First-principles data

According to r2SCAN, PtSnTe (Pca21) has a bulk modulus of 106 GPa.
According to HSE06, ScVBO4 (Pnma) has a net moment of 0.00 μB/atom.
According to r²SCAN+rVV10, La2Pt2Pb (P4/mbm) has a volume of 24.9 Å³/atom.
According to r2SCAN, Ba2AgOsO6 (I4/m) has a density of 7.47 g/cm³, an energy above competing phases of 40 meV/atom and a cohesive energy of 5.08 eV/atom.
At the r²SCAN+U level, KNaCoO3 (I4mm) shows a net moment of 0.00 μB/atom.
At the r²SCANh level, Li4TeO5 (I4/m) shows an energy of formation of -1.89 eV/atom.
At the r²SCAN+rVV10 level, AcRhSi (P4/nmm) shows an energy of formation of -0.92 eV/atom.
According to HSEsol, ordered Y2GeBr0.5Cl1.5 (Pmm2) has a density of 4.20 g/cm³ and an energy above competing phases of 41 meV/atom.
According to r2SCAN, CeIn6Ga (Fm-3m) has an energy of formation of -0.20 eV/atom.
At the HSE06 level, TlHgF3 (R3c) shows an energy of formation of -1.62 eV/atom.
At the r²SCAN+U level, MnPa2O6 (P-3m1) shows a net moment of 0.00 μB/atom.
According to r²SCAN+U+rVV10, InCrO3 (R3c) (remark: the magnetic order is undecided) has a net moment of 0.60 μB/atom.
According to r2SCAN, CeMoB4 (Cmmm) has a density of 7.07 g/cm³, a cohesive energy of 6.34 eV/atom and a states at Fermi level of 0.616 per eV per atom.
At the r²SCAN+U level, Mn2GeO4 (Pbam) shows a net moment of 0.00 μB/atom.
According to r2SCAN, EuWB4 (Cmmm) has a density of 9.62 g/cm³, an energy above competing phases of 30 meV/atom, a cohesive energy of 6.24 eV/atom and a states at Fermi level of 0.46 per eV per atom.
According to r2SCAN, HgGeTeO6 (P312) has a net moment of 0.00 μB/atom.
At the r2SCAN level, CaMnNi4 (F-43m) shows a net moment of 1.07 μB/atom.
According to r2SCAN, RbCdIn2P3 (P3m1) has a volume of 27.1 Å³/atom.
At the r2SCAN level, CsTl4Br3Cl2 (R-3m) shows a density of 5.59 g/cm³, an energy above competing phases of 19 meV/atom and a cohesive energy of 2.81 eV/atom.
At the r²SCAN+U level, CaCrMoO4 (Imma) shows an energy of formation of -2.50 eV/atom.
At the r2SCAN level, Fe3Si2 (Pnma) shows a volume of 12.3 Å³/atom.
According to the RPA on formation and cohesion (on PBEsol's orbitals), CsCl-type YTl has a formation energy by the RPA of -0.45 eV per atom and a cohesive energy by the RPA of 3.53 eV per atom.
At the PBE level, Sm3Pt4Al4 (Immm) shows a bulk modulus of 114 GPa.
At the HSE06 level, Cs2PbHgF6 (Fm-3m) shows a net moment of 0.00 μB/atom.